Simulation summary

At the DFT-PBEsol level, 2H-GaSb (-3% biaxial (10-10) strain at constant perpendicular cell length) shows a total energy per atom referenced to zero strain of 22.40 meV/atom and a mean in-plane stress (negative in compression) of -4.391 GPa.

At the DFT-PBEsol level, the tungsten nitride WN2 (P-6m2) (+2% axial strain in the [1-100] direction) shows a total energy per atom referenced to zero strain of 6.017 meV/atom and a uniaxial stress σ (positive in tension) of 10.19 GPa.

According to EAM (force field), intermetallic CoPt2Cu2 (R3m) (+3% axial strain in the [11-20] direction) has a total energy per atom referenced to zero strain of 4.212 meV/atom and a uniaxial stress σ (positive in tension) of 3.442 GPa.

According to SevenNet-0 (machine-learned potential), the cobalt palladium nickel germanide CoPd2NiGe4 (Pm) (under uniaxial strain of +1.5% in the [001] direction, other dimensions fixed) (remark: doubtful: it relaxed to a cell whose proportions differ from the given one's by over 8%) has a total energy per atom referenced to zero strain of 1.392 meV/atom and a uniaxial stress σ (positive in tension) of 1.923 GPa.

At the MACE-MPA-0 (machine-learned potential) level, intermetallic Ni4AgCuSn2 (R-3m) ((10-10) biaxial strain, ε = +0.75%) shows a total energy per atom referenced to zero strain of 0.622 meV/atom and a mean in-plane stress (negative in compression) of 0.965 GPa.

At the DFT-PBEsol level, intermetallic Ir2PtCuAl8 (C222) (+2.4% axial strain in the [001] direction) shows a total energy per atom referenced to zero strain of 3.919 meV/atom and a uniaxial stress σ (positive in tension) of 3.292 GPa.

According to PBE+D3(BJ), YBiO2Te (I4mm) (under uniaxial strain of +2.4% in the [100] direction, other dimensions fixed) has a total energy per atom referenced to zero strain of 5.277 meV/atom and a uniaxial stress σ (positive in tension) of 3.761 GPa.

According to MACE-MPA-0 (machine-learned potential), zincblende ZnSe (F-43m) (+3% biaxial (001) strain at constant perpendicular cell length) has a total energy per atom referenced to zero strain of 15.33 meV/atom and a mean in-plane stress (negative in compression) of 3.205 GPa.

According to SevenNet-l3i5 (machine-learned potential), BiAg2PO6 (R3) (under uniaxial strain of +2.4% in the [0001] direction, other dimensions fixed) has a total energy per atom referenced to zero strain of 1.765 meV/atom and a uniaxial stress σ (positive in tension) of 1.738 GPa.

At the rev-vdW-DF2 level, intermetallic Mg3Al4 (C2/m) ((001) biaxial strain, ε = -1%) (remark: doubtful: it includes the strain energy of another functional's geometry) shows a total energy per atom referenced to zero strain of 5.243 meV/atom.

At the PBE+D3(BJ) level, MoSeTe (P-6m2) ((0001) biaxial strain, ε = -1.5%) shows a total energy per atom referenced to zero strain of 6.247 meV/atom and a mean in-plane stress (negative in compression) of -3.023 GPa.

At the rigid-ion Morse (force field) level, ordered Mg0.5Zn0.5SiO3 (Cm) ((100) biaxial strain, ε = +1.5%) shows a total energy per atom referenced to zero strain of 3.972 meV/atom and a mean in-plane stress (negative in compression) of 4.223 GPa.

According to DFT (LDA), anatase (TiO2) (-2% axial strain in the [001] direction) has a total energy per atom referenced to zero strain of 1.746 meV/atom and a uniaxial stress σ (positive in tension) of -2.305 GPa.

According to SevenNet-l3i5 (machine-learned potential), intermetallic MnFePtNi (Pmmm) (under uniaxial strain of +2.4% in the [100] direction, other dimensions fixed) has a total energy per atom referenced to zero strain of 7.289 meV/atom and a uniaxial stress σ (positive in tension) of 7.420 GPa.

At the PET-OMat-S (machine-learned potential) level, ilmenite SnCdO3 (under uniaxial strain of +3% in the [0001] direction, other dimensions fixed) shows a total energy per atom referenced to zero strain of 5.927 meV/atom and a uniaxial stress σ (positive in tension) of 4.590 GPa.

At the GFN1-xTB (tight binding) level, ordered Mo0.25W0.75S2 (R3m) (-2.25% biaxial (0001) strain at constant perpendicular cell length) shows a total energy per atom referenced to zero strain of 13.09 meV/atom and a mean in-plane stress (negative in compression) of -5.739 GPa.

According to rigid-ion Morse (force field), ordered Ba0.5Sr0.5TiO3 (Amm2) (+0.75% axial strain in the [001] direction) (remark: doubtful) has a total energy per atom referenced to zero strain of 0.313 meV/atom and a uniaxial stress σ (positive in tension) of 1.048 GPa.

At the PBE+D3(BJ) level, ordered GaSe0.875S0.125 (P3m1) (-3.6% biaxial (0001) strain at constant perpendicular cell length) (remark: doubtful) shows a total energy per atom referenced to zero strain of 26.53 meV/atom.

At the RPBE level, HfSiO4 (I-4m2) ((001) biaxial strain, ε = -0.75%) shows a total energy per atom referenced to zero strain of 1.250 meV/atom and a mean in-plane stress (negative in compression) of -2.281 GPa.

According to PET-OMAD-S (machine-learned potential), an atomically thin sheet of ordered Zr0.5Ti0.5SnS4 (under an in-plane biaxial strain of +4%) has a total energy per atom referenced to zero strain of 27.55 meV/atom and an average in-plane stress (tensile positive) of 2.701 N/m.

At the PET-OMAD-S (machine-learned potential) level, ZrSi3O8 (P3) (-0.8% uniaxial strain along [0001]) shows a total energy per atom referenced to zero strain of 0.484 meV/atom and a uniaxial stress σ (positive in tension) of -1.023 GPa.

At the DFT-PBE level, rhombohedral GaLaO3 (R-3c) (+1.5% axial strain in the [0001] direction) shows a total energy per atom referenced to zero strain of 2.002 meV/atom and a uniaxial stress σ (positive in tension) of 3.509 GPa.

At the MACE-MPA-0 (machine-learned potential) level, ErPt5 (P6/mmm) (-2.4% uniaxial strain along [11-20], other dimensions held) shows a total energy per atom referenced to zero strain of 9.944 meV/atom and a uniaxial stress σ (positive in tension) of -7.572 GPa.

At the GFN1-xTB (tight binding) level, alpha-Si3N4 (P31c) (-2.25% biaxial (0001) strain at constant perpendicular cell length) shows a total energy per atom referenced to zero strain of 16.30 meV/atom and a mean in-plane stress (negative in compression) of -10.53 GPa.

According to SevenNet-l3i5 (machine-learned potential), ordered In0.25Ga0.25Al0.5N (Cm) (under uniaxial strain of +2.4% in the [010] direction, other dimensions fixed) has a total energy per atom referenced to zero strain of 6.189 meV/atom and a uniaxial stress σ (positive in tension) of 6.697 GPa.

According to DFT-PBEsol, Mg4Zn3O7 (Cm) (+3% uniaxial strain along [001]) has a total energy per atom referenced to zero strain of 7.341 meV/atom and a uniaxial stress σ (positive in tension) of 8.560 GPa.

According to PET-MAD-S 1.6 (machine-learned potential), CsKTeCl6 (F-43m) (+1.5% biaxial strain in the (111) plane) has a total energy per atom referenced to zero strain of 1.017 meV/atom and a mean in-plane stress (negative in compression) of 0.344 GPa.

According to DFT (r2SCAN), ordered Si0.5Ge0.25Sn0.25 (R3m) (+2.4% axial strain in the [1-100] direction) has a total energy per atom referenced to zero strain of 5.113 meV/atom and a uniaxial stress σ (positive in tension) of 2.835 GPa.

According to DFT-PBE, the tantalum niobium nitride Ta5NbN6 (Cm) (-1% axial strain in the [010] direction) has a total energy per atom referenced to zero strain of 2.216 meV/atom and a uniaxial stress σ (positive in tension) of -5.781 GPa.

According to PET-OMat-S (machine-learned potential), KTiSe2 (R3m) (-4.5% biaxial strain in the (0001) plane, other dimensions held) has a total energy per atom referenced to zero strain of 32.89 meV/atom and a mean in-plane stress (negative in compression) of -5.015 GPa.

According to PET-MAD-S 1.6 (machine-learned potential), NaInS2 (R-3m) (+1% biaxial strain in the (0001) plane) has a total energy per atom referenced to zero strain of 1.682 meV/atom and a mean in-plane stress (negative in compression) of 1.266 GPa.

At the SevenNet-l3i5 (machine-learned potential) level, the vanadium molybdenum nitride VMoN2 (P-3m1) (+2% axial strain in the [0001] direction) shows a total energy per atom referenced to zero strain of 8.368 meV/atom and a uniaxial stress σ (positive in tension) of 14.00 GPa.